Simulation summary

At the binary-encounter-Bethe (BEB) theory on G0W0 levels//ωB97X-D3(BJ) level, gaseous Ge(NMe2) (name: (dimethylamido)germanium) (remark: not checked against measurements) shows a total ionization cross section at an incident electron energy of 8 eV of 0.405 Å², a total ionization cross section at an incident electron energy of 10 eV of 1.09 Å², a total ionization cross section at an incident electron energy of 12 eV of 2.01 Å², a total ionization cross section at an incident electron energy of 15 eV of 3.44 Å², a total ionization cross section at an incident electron energy of 20 eV of 6.22 Å² and a total ionization cross section at an incident electron energy of 30 eV of 9.92 Å².

At the r²SCAN level, polar orthorhombic (Pca21) ZrO2 with V on 6.25% of the cation sites and N on 3.12% of the anion sites (stress-free, one quasi-random Zr30V2O62N2 cell) (remark: not checked against measurements) shows an a-axis lattice constant of 5.308 angstrom, a b-axis lattice parameter of 5.055 angstrom and a unit-cell parameter c of 5.088 angstrom.

At the G₀W₀@r2SCAN + r2SCAN relaxation energies level, the point defect Ag_Mg in MgZnO₂ in Pmc2₁ (an ordered alloy) (remark: less sure for a partly filled d or f shell; the host's gap may be too narrow; not converged with the cell's size; not checked against measurements) shows a charge-state transition level (-/0) referenced to the VBM of 2.10 eV.

According to PBEsol on HSE06 geometries, an O dangling bond (backed by one Ge) (charge -1; 4.4 Å into the amorphous GeO2 from the interface; nearest its centre are O at 0.0 Å, Ge at 1.7 Å and Ge at 1.9 Å) in a stack of Ge(001)–GeO₂ interface model 2 (remark: atoms' shifts narrowly missed their lab check; one small model of the interface) has an initial-state O 1s binding energy shift due to the defect, for a single atom 3.6 Å from the defect centre of -1.36 eV, an initial-state Ge 2p core-electron binding energy shift (ΔCEBE) induced by the defect on one atom lying 3.6 Å from its centre, the lower in value of 2 classes at that radius of -0.43 eV and an initial-state Ge 2p core-electron binding energy shift (ΔCEBE) induced by the defect on one atom lying 3.6 Å from its centre, the higher in value of 2 classes at that radius of -0.34 eV.

According to RPBE//rev-vdW-DF2, H₂* → 2 H* on NH-precovered Mo(110) (12.5 NH/nm²) (1.12 nm² cell) (remark: not checked against measurements) has a reaction energy with each species adsorbed separately of -0.44 eV.

At the r²SCAN level, CuAl₂ in I4/mcm (C16 structure, in shear on (110) along [001], other stresses relaxed) (remark: the structure may change to another form before the highest stress; past the first instability in r2SCAN) shows a change in volume when sheared to 25.4% strain of 3.2 %, a change in volume when sheared to 26.2% strain of 3.4 %, a change in volume when sheared to 28% strain of 3.8 %, a change in volume when sheared to 31.5% strain of 4.7 %, a change in volume when sheared to 35% strain of 5.7 % and a change in volume when sheared to 36.8% strain of 6.1 %.

At the r²SCAN level, Zr on Y's site next to interstitial O in cubic Y2O3 in Ia-3 (charge +1, C1 symmetry, local vibrational mode: the only one, mainly a stretch of O-O) (remark: its lab check passed, but had no case like this) shows a harmonic frequency ω of 918 cm⁻¹, a harmonic vibrational frequency with ¹⁸O substituted for ¹⁶O at the defect O atom of 895 cm⁻¹ and an ω_harm (¹⁶O → ¹⁸O at an O 1.48 Å from the defect O) of 891 cm⁻¹.

According to r²SCAN, the point defect Arᵢ in RhAl in Pm-3m (most stable site, Ar next to 2 Al and 4 Rh) has a shortest argon-aluminum distance of 2.17 angstrom, a shortest argon-rhodium distance of 2.23 angstrom and a distance between the Ar atom and the closest Al site of the perfect lattice of 1.62 angstrom.

At the r²SCAN level, the point defect Pᵢ in RuO₂ in P4₂/mnm (most stable site, P next to 3 O, host Ru displaced off the lattice sites) (remark: run without spin, though r2SCAN would give the crystal moments; rough, from a coarse k-mesh) shows a relaxation volume of 15.5 Å3.

According to HSE06, V_O + H near the interface of o-Hf₀.₅Zr₀.₅O₂(100) on amorphous SiO₂ (0.3 Å into the orthorhombic Hf0.5Zr0.5O2 from interface 2) (remark: one site in one model; the passivant doesn't stay bonded at the defect; its depth differs with its charge) has a total spin magnetic moment (q = +1) of 0.00 μB, a minimum bond length at the H atom (H–O bond), charge state +1 of 0.963 angstrom and a net atomic charge on the H atom from IAO population analysis, charge state +1 of 0.40 e.

According to G0W0@ωB97X-D3(BJ)//ωB97X-D3(BJ), gaseous AlBr2I (name: dibromoiodoaluminium) (remark: not checked against measurements) has a binding energy of occupied level 8 counted down from the HOMO, degenerate levels counted once of 21.6 eV and a binding energy of occupied level 9 counted down from the HOMO, degenerate levels counted once of 24.4 eV.

According to RPBE//r2SCAN+rVV10, the reaction Ga(C2H5)3(g) + NH2* → NH(Ga(C2H5)2)* + C2H6(g) (exchange with a surface group; the two bonds swap partners) at a surface Al atom on H-precovered AlN(0001), reaction site excepted (H on three top atoms in four, a neighbouring Al bears H, 1.00 nm² cell) (remark: not checked against measurements; a higher saddle may lie on the way; a lower path may exist; the saddle covers only a later part of the step; the saddle may be that of another motion; the surface rearranged as it relaxed) has an activation energy from an intermediate of 1.25 eV, a TS energy vs. separated reactants of 0.29 eV and an overall energy barrier including desorption (largest rise from any state to a later one) of 1.25 eV.